With PBEsol, we obtain for Fe (elemental iron) (No. 229) (fully relaxed (110)[001] shear deformation) a magnetic moment (per 1-atom cell, at 0% shear strain) of 2.1 μB, a magnetic moment (per 1-atom cell, at 1.4% shear strain) of 2.1 μB, a magnetic moment (per 1-atom cell, at 3.5% shear strain) of 2.11 μB, a magnetic moment (per 1-atom cell, at 7% shear strain) of 2.13 μB, a magnetic moment (per 1-atom cell, at 10.5% shear strain) of 2.17 μB and a magnetic moment (per 1-atom cell, at 14% shear strain) of 2.2 μB.
Calculations on Os on Ta's site in Ta2AlC (P63/mmc) with RPBE on r²SCAN geometries (remark: not checked against measurements) yield a solution energy (against bulk Os and bulk Ta) of 2.01 eV.